At the r2SCAN+rVV10, from the Fermi surface level, CrB-type SrGe (Cmcm) shows a mean plasma frequency of 2.56 eV.
At the r2SCAN, from the Fermi surface level, tetragonal AlFe5Si4 (P4/mmm) shows a mean plasma frequency of 4.02 eV.
At the r2SCAN+rVV10, from the Fermi surface level, rhombohedral SnAg2Cu2 (R-3m) shows a mean plasma frequency of 7.68 eV.
According to r2SCAN+rVV10, from the Fermi surface, rhombohedral BiGeTe2 (R-3m) has a mean plasma frequency of 7.61 eV.
According to r2SCAN, from the Fermi surface, trigonal Hf4CN3 (P-3m1) has a mean plasma frequency of 4.59 eV.
At the r2SCAN+rVV10, from the Fermi surface level, trigonal ZnCdHg (P3m1) shows a mean plasma frequency of 8.90 eV.
At the r2SCAN, from the Fermi surface level, orthorhombic Al2Si (Immm) shows a mean plasma frequency of 12.47 eV.
According to r2SCAN, from the Fermi surface, orthorhombic Ta3BC2 (Cmcm) has a mean plasma frequency of 4.47 eV.
According to r2SCAN, from the Fermi surface, Sc4Zr5 (P6/mmm) has a mean plasma frequency of 2.17 eV.
According to r2SCAN, from the Fermi surface, monoclinic Zr2Hf3C2 (Cm) has a mean plasma frequency of 1.74 eV.
According to r2SCAN, from the Fermi surface, Tl2BiSb (Fm-3m) has a mean plasma frequency of 7.99 eV.
According to r2SCAN, from the Fermi surface, NaCl-type InP has a mean plasma frequency of 6.28 eV.
At the r2SCAN+rVV10, from the Fermi surface level, cubic SnCd3 (Pm-3m) shows a mean plasma frequency of 9.49 eV.
At the r2SCAN, from the Fermi surface level, cubic ReWNb2 (Fm-3m) shows a mean plasma frequency of 7.22 eV.
At the r2SCAN, from the Fermi surface level, rhombohedral TaHfC2 (R-3m) shows a mean plasma frequency of 6.43 eV.
According to r2SCAN, from the Fermi surface, orthorhombic NiVH3 (Cmcm) has a mean plasma frequency of 1.80 eV.
At the r2SCAN+rVV10, from the Fermi surface level, hexagonal Ta3Te4 (P6_3/m) shows a mean plasma frequency of 1.93 eV.
At the r2SCAN+rVV10, from the Fermi surface level, hexagonal Lu2PSe (P6_3/mmc) shows a mean plasma frequency of 4.09 eV.
According to r2SCAN, from the Fermi surface, orthorhombic NiGe (Cmcm) has a mean plasma frequency of 6.02 eV.
At the r2SCAN, from the Fermi surface level, hexagonal NbTaN2 (P-6m2) shows a mean plasma frequency of 1.08 eV.
At the r2SCAN, from the Fermi surface level, HfCuSn (P63mc) shows a mean plasma frequency of 3.35 eV.
At the r2SCAN, from the Fermi surface level, orthorhombic Ta2Ge (Pnma) shows a mean plasma frequency of 3.27 eV.
According to r2SCAN, from the Fermi surface, cubic Ni20Ti3P6 (Fm-3m) has a mean plasma frequency of 1.53 eV.
According to r2SCAN, from the Fermi surface, rhombohedral Re2W4C5 (R3m) has a mean plasma frequency of 3.46 eV.
At the r2SCAN, from the Fermi surface level, cubic Al3Li12Si4 (I-43d) shows a mean plasma frequency of 2.74 eV.
At the r2SCAN, from the Fermi surface level, Pt2Au4Al (I4/mmm) shows a mean plasma frequency of 7.70 eV.
At the r2SCAN, from the Fermi surface level, auricupride (AuCu3) shows a mean plasma frequency of 7.58 eV.
At the r2SCAN, from the Fermi surface level, cubic TaTiSr2O6 (Fm-3m) shows a mean plasma frequency of 3.54 eV.
At the r2SCAN, from the Fermi surface level, Hf2CN (I41/amd) shows a mean plasma frequency of 6.24 eV.
At the r2SCAN+rVV10, from the Fermi surface level, Y3Te2Se2 (C2/m) shows a mean plasma frequency of 3.10 eV.
According to r2SCAN, from the Fermi surface, tetragonal Ru2CsP2 (I4/mmm) has a mean plasma frequency of 3.13 eV.
According to r2SCAN+rVV10, from the Fermi surface, monoclinic PbBa2TlO6 (C2/m) has a mean plasma frequency of 2.73 eV.